Simulation summary

DFT (PBE) gives SrPdIn2 [Cmcm] a calculated bandgap of 0.00 eV. hybrid DFT (HSE06) gives LaSb3F12 [R3m] a calculated bandgap of 5.89 eV. r2SCAN+rVV10 gives CsCrCl3 [Pm-3m] a calculated bandgap of 0.00 eV. DFT (r2SCAN) predicts that Pd3In2 [Pnma] has a calculated bandgap of 0.00 eV. DFT (PBE) gives EuSiN2 [P2_1/c] a calculated bandgap of 0.24 eV. DFT (r2SCAN) predicts that SrUV2O6 [Pmn2_1] has a calculated bandgap of 0.34 eV. DD-r2SCANH with spin-orbit coupling predicts that Na3AuS2 [Ibam] has a calculated bandgap of 4.39 eV. hybrid DFT (HSE06) gives defect chalcopyrite CdGa2Te4 [I-4] a calculated bandgap of 1.85 eV.